Simulation summary

An O atom (bonded to 1 In, 1 Ga and 1 Zn; 3.60 Å from the defect) at interstitial H (charge -1; as H on metal; nearest metals In at 1.9 Å, In at 2.0 Å, Ga at 2.7 Å, Ga at 2.8 Å and Zn at 3.0 Å) in amorphous InGaZnO4 generated with a cooling rate of 3 K/ps was studied in LAK on r2SCAN geometries (remark: such values missed their lab check; a learned potential made the glass; usually not the lowest form at this charge), where its ¹⁷O C_Q equals 5.30 MHz.